Computed values

Formula; Space group; Case; Functional; Remark; Result
Cd6S5Se; #156; -; DFT (PBE); -; "elastic stiffness constant C13 37.42 GPa; elastic stiffness constant C33 85.60 GPa; elastic stiffness constant C44 14.33 GPa; VRH Poisson's ratio 0.358; polycrystalline longitudinal sound velocity 4.024 km/s; aggregate shear-wave velocity VS 1.891 km/s"
VNbTi2O8; #8; biaxial ε∥ = +1%, (001) plane; DFT (PBEsol); -; V/N 12.3 Å³/atom
Ru2P3; P63/mmc; -; MACE-MPA-0 (machine-learned potential); -; "elastic stiffness constant C11 138.1 GPa; elastic stiffness constant C12 142.0 GPa; elastic stiffness constant C13 88.76 GPa; elastic stiffness constant C33 181.1 GPa; elastic stiffness constant C44 -31.94 GPa"
Sn3TiS4Se4; #156; biaxial ε∥ = -0.75%, (0001) plane; PBE+D3(BJ); -; V/N 22.9 Å³/atom
AlCuAu2; #119; -; DFT (PBEsol); -; "elastic stiffness constant C13 127.4 GPa; elastic stiffness constant C33 219.6 GPa; elastic stiffness constant C44 45.64 GPa; Drude plasma energy ħω_p averaged over directions 6.526 eV; intraband plasma energy for polarisation parallel to the basal plane 7.012 eV; intraband plasma frequency ωp (E ∥ c) 5.427 eV"
FeCo2Si; #225; -; PET-OMat-S (machine-learned potential); without LO-TO splitting; ω_max(Γ) 297 cm-1
ordered Ta0.5Nb0.5N; #187; +4.5% axial strain in the [11-20] direction; PET-OMat-S (machine-learned potential); -; "E_strain 33.79 meV/atom; uniaxial stress (+ tensile, − compressive) 21.31 GPa"
VPb3; Pm-3n; -; SevenNet-0 (machine-learned potential); -; V/N 26.8 Å³/atom
Sb2Se2Te; #166; -; rev-vdW-DF2; -; formation enthalpy -0.20 eV atom⁻¹
ordered Mg0.25Zn0.75O; #215; -; rigid-ion Morse (force field); -; V/N 11.8 Å³/atom
ordered Cd0.5Zn0.5Se; #166; -; DFT (PBEsol); -; V/N 20.2 Å³/atom
FeMnCl4; -; two-dimensional (2D) nanosheet; DFT (PBE); -; magnetization M 1.50 μB per atom